Computed values

We ran r²SCAN on orthorhombic Sr2AgZn3 in Imm2 and found that its E_f is -0.25 eV per atom.
We ran r²SCAN on monoclinic LaNi8P2 in C2/m and found that its E_f is -0.50 eV per atom.
We ran r²SCAN on tetragonal Zr4TiCo in P4/mcc and found that its E_f is 0.00 eV per atom.
We ran r²SCAN on orthorhombic Na3BeAlSi2O8 in P21212 and found that its E_f is -2.83 eV per atom.
When monoclinic Mg8RhAg2 in C2/m is calculated with r²SCAN, the E_f is -0.18 eV per atom.
We ran r2SCAN+rVV10 on Rb2SmInI6 in R3 and found that its E_f is -1.42 eV per atom.
When monoclinic Sc3NiGe3 in C2/m is calculated with r²SCAN, the E_f is -0.87 eV per atom.
We ran r2SCAN+rVV10 on rhombohedral AlNb4Te8 in R3m and found that its E_f is -0.56 eV per atom.